First-principles data

* LaAg2Zn2 (space group I4/mmm): DFT-r2SCAN V/N 20.8 A^3/atom